Calculated properties

With PBEsol on HSE06 geometries, we obtain for Pt on Si's site next to Zn on Si's site in diamond cubic Si [Fd-3m] (charge -1, spin 1/2, about Cs symmetry, nucleus: Si with 3 Si at 2.33 to 2.35 Å and 1 Zn at 2.35 Å, 3.9 Å from the atom with the most spin) (remark: sensitive to the k-mesh; rough, as it's sensitive to the k-mesh; the isotropic part lacks core polarization) an isotropic hyperfine constant a(²⁹Si) of -20.4 MHz and a silicon-29 dipolar hyperfine coupling constant (A∥ − A_iso)/2 of -3.21 MHz. Calculations on an As atom occupying a Si lattice site neighboring a Cl atom occupying a C lattice site in 4H-silicon carbide (4H polytype, charge -1, spin 1/2, on the hexagonal site of C and the hexagonal site of Si, about C1 symmetry, nucleus: Si with 4 C at 1.88 to 1.89 Å, 2.66 Å from the atom with the most spin) with DD-PBE0 on HSE06 geometries (remark: the isotropic part lacks core polarization) yield an isotropic hyperfine constant a(²⁹Si) of -16.4 MHz and a silicon-29 dipolar hyperfine coupling constant (A∥ − A_iso)/2 of -1.88 MHz.